r2SCAN predicts that the (101) Ca5Pt3 surface in I4/mcm has a WF of 2.84 eV. r2SCAN predicts that the (110) LaPt12 surface in I4/mmm has an E_surf of 1.56 J m⁻². r2SCAN predicts that Zr5Al13Ge2 in I-4 has an average energy of a set of vacancies of 0.74 eV. r2SCAN+rVV10 predicts that the (112) surface of SiTe2 in I-42d has an E_surf of 0.53 J m⁻². r2SCAN gives LiMnIrSb in F-43m a density of 10.14 g/cc, a decomposition energy (negative if stable) of 86 meV per atom, a cohesion energy of 4.07 eV/atom and a density of states at the Fermi level of 0.22 per eV per atom. r2SCAN+rVV10 gives laurionite-type Ba(OH)I a shear modulus μ of 12 GPa and an elastic modulus (E) of 31 GPa. r2SCAN predicts that the (201) surface of HoCoSn in Pnma has an E_surf of 1.36 J m⁻². HSE06 predicts that Li6WN4 in P42/nmc has a computed direct band gap of 4.32 eV and a computed Eg (with SOC) of 4.28 eV.